r²SCAN run on rhombohedral KPt₄Th (R-3m) finished: net spin moment = 0.00 μB/atom